Calculated properties

DFT-r2SCAN run on Y2In3Ge in Pmm2, #25 finished: worst-axis ρ0λ = 21.7 ×10⁻¹⁶ Ω m²
DFT-r2SCAN run on Sc3Ag2 in P4/mmm, #123 finished: worst-axis ρ0λ = 61.2 ×10⁻¹⁶ Ω m²
DFT-r2SCAN run on Mg3Ir2Cu in Cmmm, #65 finished: worst-axis ρ0λ = 24.2 ×10⁻¹⁶ Ω m²
DFT-r2SCAN run on Y2RuIr3Si4 in P-4m2, #115 finished: worst-axis ρ0λ = 52.3 ×10⁻¹⁶ Ω m²
DFT-r2SCAN run on PtCu2Zn in I-4m2, #119 finished: worst-axis ρ0λ = 12.0 ×10⁻¹⁶ Ω m²
r²SCAN+rVV10 run on Ca3RhBi3 in C2/m, #12 finished: worst-axis ρ0λ = 68.2 ×10⁻¹⁶ Ω m²
DFT-r2SCAN run on LaNiRhGe2 in I-4m2, #119 finished: worst-axis ρ0λ = 18.1 ×10⁻¹⁶ Ω m², degree of spin polarization of the current = 21 %
DFT-r2SCAN run on Sc4AuSiN in Cmcm, #63 finished: worst-axis ρ0λ = 59.0 ×10⁻¹⁶ Ω m²